- Ca₂Ag₇AuP₄ [Pm], (001) in-plane biaxial strain of -1.2%: SevenNet-l3i5 (machine-learned potential) E_strained − E_unstrained 1.659 meV per atom, average in-plane stress (tensile positive) -1.175 GPa
- hexagonal graphite (carbon), +1.5% [11̄00] uniaxial strain: r²SCAN+rVV10 E_strained − E_unstrained 6.311 meV per atom, uniaxial stress σ (positive in tension) 15.65 GPa
- P₃Cl₁₄Br [I4/m], -3% uniaxial deformation along [110], cell otherwise fixed: DFT-PBEsol E_strained − E_unstrained 1.248 meV per atom, uniaxial stress σ (positive in tension) -0.425 GPa
- BaCaRh4In2 [P2/m], +3.6% biaxial strain in the (001) plane: PET-OMat-S (machine-learned potential) E_strained − E_unstrained 18.10 meV per atom, average in-plane stress (tensile positive) 3.207 GPa
- cesium iodate (CsIO₃) [R3m], (0001) in-plane biaxial strain of -2.4%: PET-OMat-S (machine-learned potential) E_strained − E_unstrained 3.852 meV per atom, average in-plane stress (tensile positive) -1.216 GPa
- MoPt₃ [Pm3̄m], (001) in-plane biaxial strain of +1.5%: SevenNet-0 (machine-learned potential) E_strained − E_unstrained 3.109 meV per atom, average in-plane stress (tensile positive) 2.038 GPa
- ordered PbSe₀.₅S₀.₅ [P4/mmm], (001) in-plane biaxial strain of +0.75%: MACE-MPA-0 (machine-learned potential) E_strained − E_unstrained 1.107 meV per atom, average in-plane stress (tensile positive) 0.806 GPa
- Rh₅PtNi₄ [P3m1], -3.6% uniaxial deformation along [0001], cell otherwise fixed: SevenNet-0 (machine-learned potential) E_strained − E_unstrained 18.51 meV per atom, uniaxial stress σ (positive in tension) -12.77 GPa
- CuGa₄MnSe₈ [R3m], (0001) in-plane biaxial strain of +1.5%: SevenNet-0 (machine-learned potential) E_strained − E_unstrained 3.417 meV per atom, average in-plane stress (tensile positive) 1.643 GPa
- LaTeSe2O [P4/nmm], +2.25% biaxial strain in the (001) plane: MACE-MPA-0 (machine-learned potential) E_strained − E_unstrained 10.30 meV per atom, average in-plane stress (tensile positive) 2.971 GPa
- In2GaSe2S [P3m1], +3.6% shear strain between [1-100] and [0001]: SevenNet-l3i5+D3(BJ) (machine-learned potential) E_strained − E_unstrained 0.752 meV per atom, σ_shear 0.256 GPa
- ScTiHf2Pd12 [I4/mmm], -1% uniaxial strain along [100]: SevenNet-0 (machine-learned potential) E_strained − E_unstrained 0.649 meV per atom, uniaxial stress σ (positive in tension) -1.331 GPa
- gadolinium vanadate (GdVO₄) [I4₁/amd], -0.8% [001] uniaxial strain: MACE-MPA-0+D3(BJ) (machine-learned potential) E_strained − E_unstrained 0.700 meV per atom, uniaxial stress σ (positive in tension) -2.005 GPa
- V₃CP [Cmcm], (001) in-plane biaxial strain of +0.5%: PET-OMat-S (machine-learned potential) E_strained − E_unstrained 0.666 meV per atom, average in-plane stress (tensile positive) 1.864 GPa
- Y₂AgCd [P4/mmm], (001) in-plane biaxial strain of +3.6%: DFT-PBEsol (remark: doubtful) E_strained − E_unstrained 14.56 meV per atom
- Pd₄Ag [R3̄m], -1% [112̄0] uniaxial strain: PET-OMAD-S (machine-learned potential) E_strained − E_unstrained 0.595 meV per atom, uniaxial stress σ (positive in tension) -1.330 GPa
- CsHgTlCl₆ [P312], +3% uniaxial deformation along [112̄0], cell otherwise fixed: DFT-r2SCAN E_strained − E_unstrained 1.967 meV per atom, uniaxial stress σ (positive in tension) 0.737 GPa
- V₃Mn₄Si [R3̄m], +1% [11̄00] uniaxial strain: PET-OMat-S (machine-learned potential) E_strained − E_unstrained 1.014 meV per atom, uniaxial stress σ (positive in tension) 2.810 GPa
- Zr₂TaMn₃ [P4/mmm], -0.8% [001] uniaxial strain: SevenNet-l3i5 (machine-learned potential) E_strained − E_unstrained 0.333 meV per atom, uniaxial stress σ (positive in tension) -0.869 GPa
- CsH₅P₂O₈ [P1̄], (100) in-plane biaxial strain of -1.5%: DFT-PBEsol E_strained − E_unstrained 0.831 meV per atom, average in-plane stress (tensile positive) -0.416 GPa
- Fe3C [P6322], -0.75% biaxial strain in the (0001) plane: DFT-PBEsol E_strained − E_unstrained 1.199 meV per atom, average in-plane stress (tensile positive) -2.681 GPa
- CH₃SiNO [Pnma], (001) in-plane biaxial strain of -2%: rVV10 E_strained − E_unstrained 0.575 meV per atom, average in-plane stress (tensile positive) -0.400 GPa
- Ag₂ZnSiSe₂Te₂ [C2], +2% [100] uniaxial strain: DFT-r2SCAN E_strained − E_unstrained 1.366 meV per atom, uniaxial stress σ (positive in tension) 0.851 GPa
- BrI [Cmcm], (001) in-plane biaxial strain of -3%: PET-MAD-S 1.6+D3(BJ) (machine-learned potential) (remark: doubtful: it relaxed to a cell whose proportions differ from the given one's by over 8%) E_strained − E_unstrained 2.611 meV per atom, average in-plane stress (tensile positive) -0.403 GPa
- zinc-blende GaN [F-43m], +0.8% uniaxial strain along [110]: Stillinger-Weber (force field) E_strained − E_unstrained 0.644 meV per atom, uniaxial stress σ (positive in tension) 2.331 GPa
- Ti₄NiAg [P4/mmm], (110)-plane biaxial strain: +2%, cell clamped out of plane: EAM (force field) E_strained − E_unstrained 9.186 meV per atom, average in-plane stress (tensile positive) 4.216 GPa
- anti-ThCr2Si2-type Gd₂BiO₂, shear strain of +4.5% between the [100] and [001] directions: PET-OMat-S (machine-learned potential) E_strained − E_unstrained 3.245 meV per atom, σ_shear 1.059 GPa
- H-type lanthanum disilicate, -0.75% [010] uniaxial strain: PET-MAD-S 1.6 (machine-learned potential) E_strained − E_unstrained 0.336 meV per atom, uniaxial stress σ (positive in tension) -1.110 GPa
- In4GaAlAs6 [Cm], +1.6% biaxial strain in the (001) plane: DFT-PBEsol E_strained − E_unstrained 4.762 meV per atom, average in-plane stress (tensile positive) 1.837 GPa
- Ti₂PtCuAl₂ [P6̄m2], -2.4% uniaxial deformation along [11̄00], cell otherwise fixed: CHGNet 0.3.0 (machine-learned potential) E_strained − E_unstrained 5.027 meV per atom, uniaxial stress σ (positive in tension) -4.686 GPa
- alpha-tantalum, (111) in-plane biaxial strain of +0.5%: PET-MAD-S 1.6 (machine-learned potential) E_strained − E_unstrained 0.578 meV per atom, average in-plane stress (tensile positive) 0.999 GPa
- 87R-SiC [R3m], +1.2% biaxial strain in the (11-20) plane: PET-OMat-S+D3(BJ) (machine-learned potential) E_strained − E_unstrained 4.937 meV per atom, average in-plane stress (tensile positive) 6.365 GPa